DFT results

Compound & Space group & Case & Theory & Remark & Result \\
\hline
near-surface diffusion of atomic N into the Rh(111) slab & - & 1.8 N atoms/nm², from the lowest-energy site within 2.15 Å below the surface to the lowest-energy site at a depth of 2.15–4.3 Å & RPBE on rescaled rev-vdW-DF2 geometries & - & overall activation energy (no ZPE) 2.44 eV \\
gaseous Ni(N(CH3)2)Cp & - & - & PW6B95-D3(BJ)//ωB97X-D3(BJ) & the singlet is spin-contaminated, so the true gap may be twice this & ES − ET 33.9 kJ mol⁻¹ \\
SiOₓ (amorphous, x = 1.5, cell formula Si44O66) & - & reaction Si-Si + HF → Si-F + H-Si of one molecule with one Si-Si bond, at one 2.34 Å bond picked as typical, with the attacked Si bonded to 2 O and 2 Si, and the leaving Si to 4 Si at angles of 96°, 97° and 104° to the bond & rev-vdW-DF2 on r²SCAN+rVV10 geometries & the same calculation in r2SCAN+rVV10 missed its lab check on reaction energies; the glass is a bond-switching model & product-state energy with the free molecule plus empty glass as the zero of energy (negative = more stable) -0.60 eV \\
a-SiO2 functionalized with OH at 4.1 groups/nm² & - & C atom (in CH3; bonded to 3 H, and to O of the surface) of reacted CH2 (turned into CH3 (with H from the slab, on O)), θ = 0.69 nm⁻² & PBEsol ΔSCF on r²SCAN+rVV10 geometries & not checked against measurements; one small patch, and a learned potential made the glass; the surface is metastable, as it has a lower form; other products may be lower & ΔBE(C 1s) vs. gas-phase CH4 (reference C bonded to 4 H) 1.51 eV \\
initially bare monoclinic ZrO2(-111), after replacing 5.3 O per nm² by S & - & reaction O(surface) + 1/2 S2(g) → S(surface) + 1/2 O2(g), 1.33 nm² cell & rev-vdW-DF2//r²SCAN+rVV10 & not checked against measurements & integral reaction energy at this coverage, averaged from zero coverage 1.82 eV \\
SiMe4 adsorbed on Si(100)-(2×1), with one H on each dimer atom & - & adsorbed as the whole molecule, 0.85 per square nanometre & ωB97M-V//r²SCAN+rVV10 & not checked against measurements & E_slab+ads − E_slab − E_ads,free -0.36 eV \\
amorphous indium gallium oxide with an atomic In:Ga ratio of 3:1 & - & O atom (neighbours In at 2.04 Å (which has 6 O), In at 2.06 Å (5 O), In at 2.07 Å (3 O); 3.63 Å from the defect) at an O vacancy (charge 0; the missing O was bonded to 4 In; nearest metals In at 1.8 Å, In at 2.2 Å, In at 2.3 Å, In at 2.4 Å and Ga at 3.6 Å), broadening width 1 eV, energies corrected to reproduce the experimental peak in ZnO & r²SCAN with a full core hole & not checked against measurements; a learned potential made the glass & O K-edge XAS peak cross-section (1st of 4 peaks) 0.82 Mb; cross section at the 2nd of 4 maxima in the O K-edge NEXAFS 0.83 Mb; O K-edge NEXAFS cross section at the 3rd of 4 maxima 0.63 Mb; O K-edge absorption cross section at the 4th of 4 peaks 0.44 Mb \\
isolated neutral N–N atom pair & - & ΔE = E_pair − ΣE_atom, lowest electronic state identified & scalar-relativistic PBE0 & not checked against measurements & interatomic potential at 0.25 Å 760.6 eV; interatomic potential at 0.3 Å 519.0 eV; interatomic potential at 0.35 Å 373.8 eV; interatomic potential at 0.4 Å 273.7 eV; interatomic potential at 0.45 Å 196.7 eV; interatomic potential at 0.5 Å 138.2 eV \\
non-crystalline In–Ga–Zn oxide with [In]:[Ga]:[Zn] = 3:1:2 & - & O atom (neighbours Ga at 1.88 Å (which has 4 O), Ga at 1.89 Å (4 O), Ga at 1.90 Å (3 O); 3.1 Å from the defect) at an O vacancy (charge +1; the missing O was bonded to 2 In, 1 Ga and 1 Zn; nearest metals Ga at 1.8 Å, In at 2.2 Å, In at 2.6 Å, Zn at 2.7 Å and Ga at 3.7 Å) & HSE06 on r²SCAN geometries & a learned potential made the glass; it may ionize in a larger cell; this form is never the stable one in HSE06 & s-projected atomic spin population (PAW sphere) 0.008 electrons; p-projected spin density integrated over the atomic PAW sphere 0.046 electrons \\
reaction C2H2* → 2 CH* on Si-terminated tetragonal MoSi2(112) precovered with 7.3 Si per nm² & - & slab area 1.24 × 10⁻¹⁴ cm² per cell & harmonic transition-state theory on r²SCAN+rVV10//rev-vdW-DF2 & the same calculation in rev-vdW-DF2 missed its lab check on clean surfaces' barriers; the surface itself rearranges; the layer rearranges into a lower form than its reference; the barrier may be too high, as the path starts above the reactants' lowest state; counts from the reactant's rearranged layer; the top may be too high, as its layer is in a higher form than the reactant's; the search may have missed a lower arrangement of the layer & log10 of the forward rate constant in s⁻¹ at 200 °C -7.8; log10 of the forward rate constant in s⁻¹ at 300 °C -4.2; log10 of the forward rate constant in s⁻¹ at 400 °C -1.6 \\
cubic BAs & F-43m & Mo on B's site & DD-RSH-CAM & - & zero-phonon transition energy for electron capture by the q = +1 defect 1.15 eV; Franck–Condon shift for electron capture at charge +1 0.11 eV; average phonon energy for electron capture in charge state +1 52 meV; lower limit on the Huang–Rhys factor for electron capture by a center of charge +1 2.1; classical CC-diagram barrier to nonradiative electron trapping by a defect of charge +1 2.49 eV; luminescence band maximum for radiative capture of an electron by the defect with charge +1 1.04 eV \\
Ta2O5 (amorphous, surface OH: 4.7 nm⁻²) & - & band of the O-H stretch of hydrogen-bonded OH bonded to Ta (one mode per cell), computational cell 1.3 nm² in area & r²SCAN+rVV10 & not checked against measurements; one small patch, and a learned potential made the glass & infrared band strength per cell for out-of-plane polarisation 1.1 km/mol \\
surface decomposition of CH3CHCH* to CH3CCH* + H* on the Al termination of Al3Ta(110) & - & - & RPBE//rev-vdW-DF2 & not checked against measurements & reaction energy with each species adsorbed separately 0.85 eV \\
aqueous cleavage of the Ge-S bond of Ge(OH)3-SGeH3 (a cluster model of sulfur-passivated germanium) by H2O2 (keeping its O-O bond) & - & 3 additional explicit water molecules, 1 M etchant, associative mechanism & ωB97M-V/SMD//B3LYP-D4 & this method missed its lab check & free energy of the product complex with respect to the isolated reactants at 25 °C 52.1 kJ mol⁻¹ \\
Ag & #225 & {100}-microfaceted close-packed step (A step) on the (111) surface, vicinal model: unreconstructed (557), single-height steps, terrace width = 14.1 Å & RPBE on rescaled PBEsol geometries & the same calculation in r2SCAN+rVV10 missed its lab check; not converged with the slab's thickness or the k-mesh & E_step per period along the step 141 meV; E_step per unit length 47.5 meV/Å \\
one-monolayer-thick NbOI2 nanosheet adopting the NbOI2 structure type & - & geometry optimization started from a polar phase & HSE06 on r²SCAN+rVV10 geometries & not checked against measurements & calculated electronic band gap 1.77 eV \\
Be-doped, O-deficient tetragonal Hf0.5Zr0.5O2 (P42/nmc) with Be on 9.38% of cation sites and compensating vacancies on 4.69% of O sites & - & unstressed, disorder represented by a single Zr15Hf14Be3O61 quasirandom cell & HSE & not checked against measurements; the tetragonal cell is distorted, and is tetragonal only on average & calculated electronic band gap (counting any defect levels) 5.50 eV \\
scission of surface-bound CNH into surface-bound NH and a carbon adatom on Ru(0001) & - & - & optB88-vdW//rev-vdW-DF2 & the same calculation in rev-vdW-DF2 missed its lab check & Ea from the adsorbed reactant 1.00 eV \\
Si2H6 on unpassivated, bare Mo(110) & - & coverage 0.89 per nm², reacted: split into 2 × SiH3 (on Mo), 1 Si-Si bond opened & vdW-DF2 & the same calculation in r2SCAN+rVV10 missed its lab check; other products may be lower & reactive adsorption energy from the gas (negative if exothermic) -2.66 eV \\
the gas-phase dissociative ionization e⁻ + Rh(CO)3 → Rh(CO)2⁺ + CO + 2 e⁻ & - & - & r²SCAN-D4//ωB97X-D3(BJ) & not checked against measurements; a ground state's spin is unsure & minimum energy thermochemically required for the reaction at 0 K 9.60 eV \\
gas-phase reaction InMe2(NiPr2) → InHMe2 + iPrN=CMe2 & - & - & ωB97M-V//PBE0-D3(BJ) & not checked against measurements & ΔH^‡(298 K), single step 120.1 kJ mol⁻¹; ΔG^‡ for one step at 298 K, 1 bar 124 kJ mol⁻¹; ΔG^‡ for one step at 500 K, 1 bar 125 kJ mol⁻¹; ΔG^‡ for one step at 700 K, 1 bar 125 kJ mol⁻¹ \\
amorphous Al2O3 with 7.2 OH per 100 Å² of surface & - & reaction O-H* + HfCl4 → O-HfCl3* + HCl, 1.11 nm² periodic slab, gas held at 10 Pa & transition-state theory on r²SCAN+rVV10 & this method missed its lab check on sticking probabilities; one patch of a glass that a learned potential made; other bonds change too; the saddle may be that of another motion; the slab has a lower form & log10 of the rate constant of the reverse reaction in s⁻¹ at 250 °C 12.5; log10 of the reactive sticking coefficient at 250 °C 0.0 \\
gaseous MoCpMe(CO) & - & name: carbonyl(cyclopentadienyl)(methyl)molybdenum & ωB97M-V//ωB97X-D3(BJ) & a ground state's spin is unsure & singlet–triplet electronic energy gap (ES − ET) 0.11 eV; electronic energy of the quintet relative to the triplet 0.30 eV \\
gas-phase dissociative ionization e⁻ + Ti(C5Me5)(OMe) → Ti(OMe)⁺ + C5Me5 + 2 e⁻ & - & - & PBE0-D3(BJ)//ωB97X-D3(BJ) & not checked against measurements & minimum energy thermochemically required for the reaction at 0 K 10.36 eV \\
BCl(AsH3) + Cl⁺ dissociation channel of isolated BCl2(AsH3)⁺ & - & - & ωB97M-V//ωB97X-D3(BJ) & not checked against measurements; a ligand is only loosely held, with no true bond & dissociation energy (T = 0 K) 10.84 eV \\
4H-SiC & - & fluorine–boron defect pair (F(i)–B(C)), 4H polytype, 0 charge state, C site with 4 Si neighbors at 1.89 Å & r²SCAN & such values missed their lab check; the frozen core may make Si's shifts 10 to 20% too large & initial-state Si 2p BE shift vs. pristine bulk (one atom, 2.0 Å from defect center) -0.76 eV; initial-state Si 2p core-level binding-energy shift relative to the perfect crystal, averaged over 2 atoms 2.2 Å from the defect center -0.88 eV; initial-state Si 2p BE shift vs. pristine bulk (one atom, 2.3 Å from defect center) 0.89 eV; initial-state Si 2p core-level binding-energy shift relative to the perfect crystal, averaged over 2 atoms 3.3 Å from the defect center 0.11 eV; initial-state Si 2p BE shift vs. pristine bulk (one atom, 3.5 Å from defect center) 0.03 eV; initial-state Si 2p BE shift vs. pristine bulk (one atom, 4.7 Å from defect center) 0.22 eV \\
gaseous Cr(acac)3 & - & name: tris(acetylacetonato)chromium & B2GP-PLYP-D3(BJ)//ωB97X-D3(BJ) & not checked against measurements & first vertical ionization energy 8.07 eV \\
reaction Al(N(CH3)2)2(iPr-amd)* → Al(N(CH3)2)2* + iPr-amd* on Al-terminated θ-CuAl2(001) & - & iPr-amd: N,N'-diisopropylacetamidinate & rev-vdW-DF2 & this method puts whole depositions too far uphill & reaction energy with each species adsorbed separately -0.29 eV \\
low-density amorphous InGaZnO4 (mass density 4.75 g/cm³) containing an O_i defect & - & at a site where it rests at charge 0 as a peroxide ion, with O bonded to Zn at 1.95 Å, In at 2.15 Å, and O bonded to Zn at 2.12 Å, In at 2.29 Å, In at 2.31 Å & HSE & a learned potential made the glass; not checked against measurements, and a related check on crystals missed; the RPA puts such levels lower in energy; one site in one model & Ec − ε(0/2−) 1.06 eV \\
TiSi2 & #70 & vacancy-mediated migration of magnesium, substitutional on the Si site, paired with V_Si, lattice parameters a < b < c & r²SCAN & - & Bader charge of Mg in the lowest-energy configuration 1.53 e; magnetic moment of Mg in the lowest-energy state 0.0 μB; defect-induced volume change upon relaxation, lowest-energy state 6.9 Å3; shortest Mg–Ti interatomic distance in the most stable configuration 2.65 Å; shortest Mg–Si interatomic distance in the most stable configuration 2.68 Å \\
gaseous Mg(OEt)2 & - & name: diethoxomagnesium & B2GP-PLYP-D3(BJ)//ωB97X-D3(BJ) & not checked against measurements & first vertical ionization energy 9.25 eV; adiabatic ionization energy (AIE) 9.09 eV; EA_adiab 0.37 eV; anion VDE 1.23 eV \\
the gas-phase reaction Cu(nacnac)(PMe3) → Cu(nacnac) + PMe3 & - & nacnac: N,N'-dimethyl-2,4-pentanediiminato & PBE0-D3(BJ) & this method missed its lab check & bond dissociation enthalpy (BDE) at 298 K 144.7 kJ mol⁻¹; ΔS(298 K, 1 bar) for the reaction 159 J/(mol K) \\